First-principles data

[PBEsol] stepped V(110) with a close-packed step and a single V adatom (remark: functionals disagree on its spin): distance to the nearest V atom (at the step's foot) = 2.30 Å, Bader charge (at the step's foot) = -0.09 e, magnitude of its Hirshfeld spin moment (at the step's foot) = 0.03 μB